Simulation summary

| crystal | symmetry | system | functional | remark | result |
|---|---|---|---|---|---|
| W3S4Se2 | #38 | - | rev-vdW-DF2 | - | mean atomic volume 19.4 Å3/atom |
| KGeO6I | #149 | - | DFT (PBEsol) | - | lowest q = 0 optical phonon frequency ν_opt (minus sign if imaginary) 103.4 cm⁻¹ |
| Al2SbBi | I-42d | (110) surface, 8.8 Å film | hybrid DFT (HSE06) | - | surface formation energy 0.53 J/m^2 |
| 4Hc-TaSe2 | P63mc | Sn substituting for Ta (site 1 of 2), 1 in 12 | r2SCAN+D3(BJ) | - | lattice parameter along the a axis 3.477 Å; length of lattice vector c 25.68 Å; average distance from the dopant site to its 6 nearest neighbors 2.758 Å; per-atom volume change ΔV/V0 1.847 % |
| In3S4 | I41/amd | Ru substituting for In (6-fold site), 1 in 12 | DFT (LDA) | - | DOS within ~0.4 eV of EF 0.149 states/eV per atom |
| chalcopyrite CuGaS2 | #122 | tin incorporated on the gallium sublattice, 1 out of 8 | DFT (r2SCAN) | - | substitution energy 2.11 eV |
| Fe2Co2Ni | #160 | (11-20) surface, t_film = 3.7 Å | HSE12s | - | net magnetization 2.40 μB/atom |
| PtCoO2 delafossite | - | gold incorporated on the platinum sublattice, 1 out of 7 | DFT (PBEsol) | - | substitution energy 0.87 eV |
| AgCd2AlS4 | #121 | (100) surface, t_film = 8.6 Å | DFT (PBEsol) | - | ionisation energy 6.25 eV |
| Zr3PtCu2Al3 | #189 | (10-10) surface, t_film = 17.0 Å | DFT (PBEsol) | - | surface formation energy 2.29 J/m^2 |
| InGaTe2 | #140 | (101) surface, t_film = 5.2 Å | MGGAC | - | ionisation energy 4.95 eV |
| Hf2AsP | #166 | (10-10) surface, t_film = 4.3 Å | DFT (PBEsol) | - | vacuum work function 4.18 eV |
| Ta2NbP3 | #155 | (10-10) surface, t_film = 8.2 Å | PET-OMAD-S (machine-learned potential) | - | surface formation energy 2.55 J/m^2 |
| Cd4Zn4S7Se | P3m1 | Ga substituting for Zn (site 3 of 4), 1 in 12 | r2SCAN+rVV10 | doubtful: it includes the strain energy of another functional's geometry | substitution energy 1.57 eV |
| K2UO4 | #139 | (001) surface, t_film = 6.6 Å | HSE12 | - | computed energy gap 4.59 eV |
| Zr2TaGe6 | #21 | (001) surface, t_film = 6.9 Å | HISS | - | vacuum work function 3.87 eV |
| Al7As5Sb2 | #160 | - | DFT (r2SCAN) | - | lattice parameter along the a axis 4.115 Å; length of lattice vector c 70.72 Å |
| SrIr | #62 | - | DFT (PBEsol) | - | ΔEf -0.17 eV atom⁻¹ |
| MgHf3Pt2 | #26 | (010) surface, t_film = 8.0 Å | MS1 | doubtful: it includes the strain energy of another functional's geometry | surface formation energy 1.64 J/m^2 |
| Hf6AgSb2 | - | (10-10) film, about 13 Å thick (on the ordered crystal's own axes) | hybrid DFT (HSE06) | - | computed energy gap 0.00 eV |
| CaLaZnIn | #216 | - | hybrid DFT (HSE06) | - | computed energy gap 0.00 eV |
| Ba2Sc2Au2Te5Se | Pm | - | DFT (r2SCAN) | doubtful: the gap is so narrow that the bands may be inverted | harmonic mean of the directional hole effective masses 0.339 m_0 |
| Sn2SiGeO8 | #5 | neutral vacancy on the oxygen sublattice (site 3 of 4), 24-site supercell, all Δμ = 0 relative to the elemental phases | MACE-MPA-0 (machine-learned potential) | - | ΔEf 3.72 eV |
| La2TaNbO8 | #5 | - | N12-SX | - | computed largest gap near EF 5.428 eV; computed E_gap (HOMO-LUMO) 5.428 eV |